Crystal  Symmetry  System  Theory  Calculated largest energy gap near the Fermi level [eV]  Calculated HOMO-LUMO gap [eV]  experimental value
chalcopyrite CuAlS2  No. 122  Cu-site Ti, on 1 of 8 sublattice sites  r2SCAN  1.131  0.000  undoped CuAlS2 (chalcopyrite, I-42d): band gap = 3.49 eV (direct)